DFT results

Within r²SCAN+U, ZrMnTlF7 in #63 is found to have a formation energy from the elements of -3.35 eV/atom. Within r²SCAN+U, Ni3Ba2F10 in #12 is found to have a formation energy from the elements of -3.09 eV/atom. Within r²SCAN, BaPdSe2O6 in #15 is found to have a formation energy from the elements of -1.39 eV/atom. Within r²SCAN, Zn2Ba2ClF7 in #11 is found to have a formation energy from the elements of -3.27 eV/atom. Within r²SCAN+rVV10, LuNaCl4 in #60 is found to have a formation energy from the elements of -2.47 eV/atom. Sc3GeS2 in #71 was studied in r²SCAN, where its formation energy from the elements equals -1.76 eV/atom. UNa2F8 in #139 was studied in r²SCAN, where its formation energy from the elements equals -3.35 eV/atom. Within r²SCAN, Ba2CuWO6 in I4/mmm is found to have a formation energy from the elements of -2.50 eV/atom. Within r²SCAN, MgAs4 in #92 is found to have a formation energy from the elements of -0.30 eV/atom. In experiments on MgAs4 (P41212), the formation enthalpy is -126 kJ/mol (298 K). CuGd2RbS4 in #63 was studied in r²SCAN, where its formation energy from the elements equals -1.89 eV/atom. LaAlB2O6 in #148 was studied in r²SCAN, where its formation energy from the elements equals -3.15 eV/atom. Bi3Mg2Sb3O14 in R-3m was studied in r²SCAN, where its formation energy from the elements equals -1.78 eV/atom. Within r²SCAN+rVV10, cotunnite-type SnCl2 is found to have a formation energy from the elements of -1.22 eV/atom. Experiment gives SnCl2 (Pnma) a formation enthalpy of -325.1 kJ/mol (298 K). Within r²SCAN+rVV10, CuGaTeSe in Cc is found to have a formation energy from the elements of -0.43 eV/atom. VMn2S4 in #2 was studied in r²SCAN, where its formation energy from the elements equals -1.05 eV/atom. Within r²SCAN, RbUO11N3 in #167 is found to have a formation energy from the elements of -1.29 eV/atom.